When an In atom (neighbours O at 2.07, 2.16, 2.18, 2.20 and 2.52 Å; H at 1.86 Å; nearest metal Ga at 3.01 Å; 1.86 Å from the defect) at an O vacancy holding one H (charge -1; as H on metal; the missing O was bonded to 3 In; nearest metals In at 1.9 Å, In at 2.0 Å, In at 2.2 Å, Zn at 3.0 Å and In at 3.1 Å) in amorphous InGaZnO4 is calculated with LAK on r²SCAN geometries (remark: such values missed their lab check, which had only other elements; a learned potential made the glass; it may ionize in a larger cell; metals trap two of the electrons, and in HSE06 such forms are almost never as stable as charge +1; the sign means little, as η is near 1), the QCC C_Q for In-115 is -269 MHz and the EFG asymmetry parameter η is 0.96.